DFT results

Formula & System & Theory & Remark & Ni 2p3/2 CLS relative to the substrate component [eV] \\
\hline
clean NiSi(010) slab (Miller indices referred to the Pnma cell with b shortest) & surface Ni atom (bonded to 4 Si, and to S of the adsorbate; 0.2 Å above the adsorbate-free surface's top heavy atom) beside reacted SF4 (split into F2S (on Ni) and 2 × F (on Si)), 0.89 nm⁻² coverage & PBEsol ΔSCF on r2SCAN+rVV10 geometries & its lab check passed, but had no case like this; the thin slab distorts; the surface is metastable, as it has a lower form; other products may be lower & -0.19 \\